compound  system  theory  remark  computed bandgap shift upon doping, measured between the host-like band edges [eV]
tantalum-doped 2H-WSe₂ (P63/mmc) at a doping level of 5.0×10²⁰ atoms/cm³ (3.12% W-site substitution)  layered bulk, neutral dopants in a periodic supercell, undoped r2SCAN+rVV10 lattice parameters, without SOC  r2SCAN on r2SCAN+rVV10 geometries  the same calculation in HSE06 missed its lab check  -0.029
β-Ga₂O₃ (space group C2/m) doped with 1.6×10²¹ cm⁻³ Hf (4.17% substitution on the Ga sublattice)  neutral dopant in a periodic supercell, site coordinated by 6 O, undoped r2SCAN lattice parameters, Cs site symmetry, without SOC  LAK on r2SCAN geometries  the same calculation in HSE06 missed its lab check  0.118
H-substituted R3m InGaZnO₄ (O-site fraction 1.56%, dopant density 7.7×10²⁰ cm⁻³)  crystal with Ga and Zn in separate layers, periodic array of neutral dopants, site beside 1 Ga and 3 Zn, at the undoped r2SCAN lattice, no spin-orbit coupling  LAK on r2SCAN geometries  the same calculation in HSE06 missed its lab check  0.151
SiGe:In (F-43m, N_In = 7.3×10²⁰ cm⁻³, 3.12% of Ge sites)  chemically ordered alloy, periodic neutral impurities, r2SCAN lattice of the undoped host, spin-orbit coupling neglected  DFT (r2SCAN)  the same calculation in HSE06 missed its lab check  -0.104
SiGe:In (F-43m, N_In = 2.2×10²⁰ cm⁻³, 0.926% of Ge sites)  chemically ordered alloy, periodic neutral impurities, r2SCAN lattice of the undoped host, spin-orbit coupling neglected  DFT (r2SCAN)  the same calculation in HSE06 missed its lab check  -0.045
β-Ga₂O₃ (space group C2/m) doped with 1.6×10²¹ cm⁻³ B (4.17% substitution on the Ga sublattice)  neutral dopant in a periodic supercell, site coordinated by 4 O, undoped r2SCAN lattice parameters, Cs site symmetry, without SOC  HSE06 on r2SCAN geometries  this method missed its lab check; another form is close in energy, and other methods may prefer it; other states lie between the host-like edges  -0.002
β-Ga2O3 (C2/m) with Cl on 1.11% of the O sites (6.3×10²⁰ cm⁻³)  periodic array of neutral dopants, site beside 3 Ga (1 of them tetrahedral), at the undoped r2SCAN lattice, no spin-orbit coupling  LAK on r2SCAN geometries  the same calculation in HSE06 missed its lab check  0.007
SiGe:C (F-43m, [C] = 1.5×10²¹ cm⁻³, 6.25% of the Ge sublattice)  chemically ordered alloy, periodic neutral impurities, r2SCAN lattice of the undoped host, spin-orbit coupling neglected  HSE06 on r2SCAN geometries  this method missed its lab check; other states lie between the host-like edges  -0.009